Calculated properties

formula	space group	case	method	remark	result
cubic carbon	Fd-3m	substitutional Pd impurity, charge +2, no free-carrier scattering, 1e20 defects/cm³	r2SCAN + T-matrix and Boltzmann transport	this method missed its lab check on dopants that give free carriers	κph at 300 K for a 20 nm phonon-boundary scattering length 63.4 W/m-K; κph at 300 K for a 100 nm phonon-boundary scattering length 176 W/m-K; κph at 300 K for a 1000 nm phonon-boundary scattering length 345 W/m-K
m-zirconium dioxide	-	O vacancy defect, charge +2, on the O site with 3 Zr at 2.05 to 2.16 Å	r2SCAN	-	O Bader charge (one atom, 3.3 Å from the defect center) -1.36 e; Zr Bader charge (one atom, 3.6 Å from the defect center) 2.66 e; mean Bader charge per atom for 2 O atoms lying 3.7 Å from the defect center -1.35 e; O Bader charge (one atom, 4.1 Å from the defect center) -1.33 e; mean Bader charge per atom for 2 O atoms lying 4.3 Å from the defect center -1.34 e; Zr Bader charge (one atom, 4.3 Å from the defect center) 2.66 e